Cu$_7$Pt$_5$ (#3) by DFT-r2SCAN -> mean Bader atomic volume of platinum 16.8 Å3, mean Bader atomic volume of copper 10.7 Å3